Pca21-phase ZrO2 doped with 3.12% Ga and 3.12% Sc (cation-site basis) and containing 1.56% compensating O vacancies (O-site basis) (unstressed, one Zr30GaScO63 special quasi-random structure, single-domain, long axis labelled 1, positive 3 along the polarization relative to the fluorite parent phase) was studied in PBEsol (remark: not checked against measurements), where its elastic tensor component C11 equals 339 GPa, its elastic tensor component C22 equals 367 GPa, its elastic tensor component C33 equals 367 GPa, its elastic tensor component C23 equals 126 GPa, its elastic tensor component C13 equals 108 GPa and its elastic tensor component C12 equals 138 GPa.
Within HSE06 on r2SCAN geometries, a Ga atom (bonded to 4 O; 3.37 Å from the defect) at an O vacancy holding two H (charge +2; as one H on metal and a hydroxyl; the missing O was bonded to 2 In, 1 Ga and 1 Zn; nearest metals Ga at 1.8 Å, In at 2.2 Å, Zn at 2.5 Å, In at 2.5 Å and In at 3.6 Å) in amorphous In-Ga-Zn oxide (In:Ga:Zn = 2:3:1) (remark: such values missed their lab check; a learned potential made the glass) is found to have a ⁷¹Ga quadrupole coupling C_Q (eQV_zz/h) of 12.6 MHz.
Within LDA, t-phase ZrO2 (P42/nmc) with 12.5% Y (cation-site basis) and 3.12% compensating O vacancies (O-site basis) (coherent with the (111) plane of the polar phase at 0% biaxial strain, in its own most stable orientation, one SQS supercell (Zr28Y4O62)) (remark: not checked against measurements) is found to have a computed E_g (counting any defect levels) of 3.88 eV.
the antiphase boundary on (0 1 1) with displacement vector 1/2[1 0 0] in fluorite PtAl2 was studied in r2SCAN + Landauer transport (remark: this method missed its lab check on pure metals' clean boundaries), where its area-normalized resistance equals 0.872 fΩ m², its mean electron reflection probability equals 43.9 % and its G/A (Landauer) equals 0.5036 ×10¹⁵ S/m².
the gas-phase reaction Ir(CH2CHCHCH2)Cp → Ir(CH2CHCHCH)Cp + H was studied in ωB97M-V//PBE0-D3(BJ) in PySCF (remark: not checked against measurements), where its Δ_rH(298 K) equals 416.1 kJ mol⁻¹.
a supported Ag_2 cluster on a graphene sheet (lowest-energy structure found, unreacted with the surface) was studied in rev-vdW-DF2 (remark: the same calculation in r2SCAN+rVV10 missed its lab check), where its energy per atom to break the cluster up completely into isolated adatoms on the surface equals 0.90 eV, its ΔE for detaching one adatom to infinite separation on the surface equals 1.80 eV, its energy per atom relative to the bulk metal equals 1.68 eV and its average binding energy per atom of the supported cluster, free-atom reference (positive = bound) equals 1.08 eV.
Within rev-vdW-DF2//r2SCAN+rVV10, the reaction O-H* + ZnCl2 → O-ZnCl* + HCl (first ligand exchange) on hydroxylated rutile SnO2(110) with 4.7 terminal OH and 4.7 bridging OH per nm² (in-plane supercell area 1.29 nm²) (remark: r2SCAN+rVV10 missed its lab check on barriers; a higher saddle may lie on the way; sensitive to the slab's thickness) is found to have an activation energy with respect to the adsorbed reactant of 1.05 eV, an energy of the transition state above the separated reactants of -0.10 eV, an E_a,rev (from adsorbed products) of 0.24 eV and a maximum uphill energy along the full pathway through desorption, from any state to any later one of 1.23 eV.
tetragonal (P42/nmc) Hf0.5Zr0.5O2 doped with 18.8 at.% Ti (cation basis) (σ = 0, single SQS configuration, Hf13Zr13Ti6O64) was studied in r2SCAN+rVV10 (remark: not checked against measurements; the tetragonal cell is distorted, and is tetragonal only on average; the cell is held, and may deform if free), where its average ion-clamped dielectric constant ε_∞ equals 5.13.
the gas-phase dissociation Si(CH2tBu)Cl3 → Si(CH2tBu)Cl2 + Cl was studied in ωB97M-V//ωB97X-D3(BJ) (remark: not checked against measurements), where its bond dissociation energy at 0 K equals 4.83 eV.
an M-phase (P21/c) ZrO2 (-111) film with 5 layers of metal ions and vacuum on both sides (NH3 uptake: 3 per 44 Å² per face) was studied in LDA on r2SCAN+rVV10 geometries (remark: not checked against measurements; sensitive to the arrangement of H), where its absolute electrostatic potential energy difference between the vacuum regions on either side of the slab equals 0.00 eV.
a bilayer of PtSSe (S-Pt-Se from the bottom) on H-MoTe2 in AbA CbA stacking (sites labeled bottom to top, uppercase for anions and lowercase for cations, strained to the same lattice parameter) was studied in rev-vdW-DF2 with spin-orbit coupling (remark: not checked against measurements), where its computed E_g equals 0.40 eV.
Within r2SCAN-D4//rev-vdW-DF2, solid Y(C5Me5)2(allyl) (molecular crystal, space group P21/c, 4 formula units per primitive cell) (remark: the same calculation in rev-vdW-DF2 missed its lab check on differences between like compounds) is found to have an E_sub (no ZPE or thermal corrections) of 112.0 kJ mol⁻¹, an enthalpy of sublimation at 298 K, estimated as the static sublimation energy minus 2RT of 107.0 kJ mol⁻¹ and a van der Waals (D4) contribution to the static-lattice sublimation energy of 77.4 kJ mol⁻¹.
*CH3C(C)CH3 → *CH3C(C)CH2 + *H over Ru(10-15) was studied in harmonic transition-state theory on rev-vdW-DF2 (remark: this method missed its lab check on barriers), where its log10 of the rate constant of the forward reaction in s⁻¹ at 200 °C equals 13.0, its log10 of the rate constant of the forward reaction in s⁻¹ at 300 °C equals 12.9, its log10 of the rate constant of the forward reaction in s⁻¹ at 400 °C equals 12.9 and its log10 of the reverse rate coefficient in s⁻¹ per surface site at 300 °C, for unit coverages of the reacting species equals 6.5.
Within r2SCAN+rVV10, w-ZnO (film orientation (0001), biaxial strain ε = +1%) (remark: not checked against measurements) is found to have a lattice parameter a of 3.258 Å and a lattice constant c of 5.141 Å.
Interstitial K in α-quartz SiO2 (space group P3221) (in its lowest form at each charge) was studied in HSE06 (remark: depends on the cell's size; not checked against measurements), where its minimum principal component of the elastic dipole tensor, charge state +1, Fermi level at the valence band maximum (positive for expansion) equals 3.7 eV, its intermediate principal value of the force dipole tensor (elastic dipole, positive for dilation of the crystal) in the +1 charge state, E_F at the valence band top equals 4.0 eV and its maximum eigenvalue of the elastic dipole tensor P_ij for q = +1 and E_F = E_VBM (positive = expansive) equals 9.6 eV.
the I-loss channel forming PO⁻ in DEA to gaseous POI was studied in PBE0-D3(BJ)//ωB97X-D3(BJ) (remark: not checked against measurements), where its thermochemical threshold at 0 K equals 1.19 eV.
Within PBEsol, Co at the Σ7 twist grain boundary on the (111) plane of fcc Cu (Γ = 1/1.16 atoms/nm²) (remark: the same calculation in r2SCAN missed its lab check) is found to have a min E_seg vs. substitutional solute in bulk Cu (E_seg < 0: segregation favored) of 0.02 eV.
Within r2SCAN+rVV10, the reaction B-C + H2O → B-OH + H-C of one molecule with one B-C bond in amorphous SiBCN containing 8 atomic percent hydrogen (modeled as Si28B24N54C8H10) (for one 1.59 Å bond between the attacked B (bound to 2 N, 1 C) and the leaving C (bound to 3 B, 1 Si, at 99°, 116° and 126° to the bond), selected for a low-energy transition state) (remark: this method missed its lab check on reaction energies; the glass is a bond-switching model; this glass's gap and easiest reactions may be those of defects) is found to have a G(products) − G(reactants) at 25 °C with each gas at 1 bar of -1.23 eV, a G(products) − G(reactants) at 400 °C with each gas at 1 bar of -0.58 eV and a G(products) − G(reactants) at 900 °C with each gas at 1 bar of 0.27 eV.
the gas-phase dissociation P(iPr)Cl2⁻ → PCl2 + iPr⁻ was studied in ωB97M-V//ωB97X-D3(BJ) (remark: not checked against measurements), where its reaction energy for dissociation at 0 K equals 4.02 eV.
Within r2SCAN, Co on Ti's site in anatase TiO2 (space group I41/amd) (in its lowest form at each charge) (remark: not checked against measurements) is found to have a transition level ε(-1/-2) measured from the VBM of 1.84 eV, a pressure coefficient of the (-1/-2) charge transition level with respect to the valence band edge of 14 meV/GPa and a pressure coefficient of E_C − ε(-1/-2) of -18 meV/GPa.
Within HSE06, an oxygen–oxygen defect pair (O_C–O_C) in 4H-SiC (most stable geometry for each charge state) (remark: not checked against measurements) is found to have a minimum principal component of the elastic dipole tensor, charge state -1, Fermi level at the valence band maximum (positive for expansion) of -1.8 eV, an intermediate principal value of the force dipole tensor (elastic dipole, positive for dilation of the crystal) in the -1 charge state, E_F at the valence band top of 1.6 eV and a maximum eigenvalue of the elastic dipole tensor P_ij for q = -1 and E_F = E_VBM (positive = expansive) of 12.3 eV.
An O atom (bonded to H and C, and to Ti of the surface; donating an H bond to N) of intact adsorbed EtOH on clean TiN(100) surface (0.86 nm⁻² coverage) was studied in PBEsol ΔSCF on r2SCAN+rVV10 geometries (remark: not checked against measurements; the hole is probably overscreened in this small cell), where its core-level O 1s binding-energy shift (relative to O bonded to H and C in gaseous EtOH, after adding the adsorbate-free surface's work function) equals -1.81 eV.
(Mg, Ti)-codoped w-Al0.67Sc0.33N with Mg on 2.08% and Ti on 2.08% of cation sites (σ = 0, single SQS configuration, Al30Sc16TiMgN48) was studied in r2SCAN+rVV10, where its static relative permittivity ε_r normal to c at constant strain equals 9.58 and its static dielectric tensor component ε_33 at fixed strain equals 13.44.
Within r2SCAN, an O atom (bonded to 2 Ga and 1 Zn; 3.43 Å from the defect) at an O vacancy (charge +2; the missing O was bonded to 1 Ga and 2 Zn; nearest metals Zn at 1.9 Å, Zn at 2.0 Å, Ga at 2.2 Å, Zn at 3.3 Å and Ga at 3.5 Å) in low-density a-InGaZnO4 model with ρ = 5.24 g·cm⁻³ (remark: such values missed their lab check; a learned potential made the glass) is found to have a ¹⁷O C_Q of 4.09 MHz and a quadrupolar asymmetry of 0.49.